Simulation summary

crystal & symmetry & case & method & remark & result \\
\hline
HZO (HfZrO$_{4}$) & P$\bar{1}$ & W substituting for Hf, alloy with ordered site occupancies & DFT-r2SCAN & the spin is unsure & W site-projected magnetic moment inside the PAW augmentation sphere, defect charge 0 1.64 μB; W site-projected magnetic moment inside the PAW augmentation sphere, defect charge -1 0.94 μB \\
h-boron nitride & P6$_{3}$/mmc & W substituting for B & r2SCAN+rVV10 & the spin is unsure & W site-projected magnetic moment inside the PAW augmentation sphere, defect charge +1 1.53 μB; W site-projected magnetic moment inside the PAW augmentation sphere, defect charge 0 0.76 μB; W site-projected magnetic moment inside the PAW augmentation sphere, defect charge -2 0.59 μB \\
ScAl$_{7}$N$_{8}$ & Cm & W interstitial, alloy with ordered site occupancies & DFT-r2SCAN & the spin is unsure; a lower state may be missing & W site-projected magnetic moment inside the PAW augmentation sphere, defect charge +5 0.62 μB; W site-projected magnetic moment inside the PAW augmentation sphere, defect charge +4 1.39 μB; W site-projected magnetic moment inside the PAW augmentation sphere, defect charge +3 2.15 μB; W site-projected magnetic moment inside the PAW augmentation sphere, defect charge +1 0.66 μB \\
Si2ON2 & Cmc21 & W on Si's site & DFT-r2SCAN & the spin is unsure & W site-projected magnetic moment inside the PAW augmentation sphere, defect charge -1 0.72 μB \\
B-tantalum pentoxide & - & W interstitial & DFT-r2SCAN & the spin is unsure; a lower state may be missing & W site-projected magnetic moment inside the PAW augmentation sphere, defect charge +1 0.66 μB \\
α-alumina & - & W substituting for Al & DFT-r2SCAN & the spin is unsure; this charge state isn't settled & W site-projected magnetic moment inside the PAW augmentation sphere, defect charge +2 0.84 μB; W site-projected magnetic moment inside the PAW augmentation sphere, defect charge +1 1.69 μB; W site-projected magnetic moment inside the PAW augmentation sphere, defect charge 0 2.52 μB; W site-projected magnetic moment inside the PAW augmentation sphere, defect charge -1 1.73 μB; W site-projected magnetic moment inside the PAW augmentation sphere, defect charge -2 0.85 μB; W site-projected magnetic moment inside the PAW augmentation sphere, defect charge -4 0.87 μB \\
PZT 50/50 (Pb$_{2}$ZrTiO$_{6}$) & R3m & W interstitial & DFT-r2SCAN & the spin is unsure; a lower state may be missing & W site-projected magnetic moment inside the PAW augmentation sphere, defect charge +2 2.40 μB; W site-projected magnetic moment inside the PAW augmentation sphere, defect charge +1 2.04 μB; W site-projected magnetic moment inside the PAW augmentation sphere, defect charge 0 1.59 μB; W site-projected magnetic moment inside the PAW augmentation sphere, defect charge -1 0.90 μB \\
sellaite (magnesium fluoride) & - & W substituting for Mg & DFT-r2SCAN & the spin is unsure & W site-projected magnetic moment inside the PAW augmentation sphere, defect charge +3 0.89 μB; W site-projected magnetic moment inside the PAW augmentation sphere, defect charge +2 1.78 μB; W site-projected magnetic moment inside the PAW augmentation sphere, defect charge +1 2.67 μB; W site-projected magnetic moment inside the PAW augmentation sphere, defect charge 0 1.82 μB; W site-projected magnetic moment inside the PAW augmentation sphere, defect charge -2 3.34 μB \\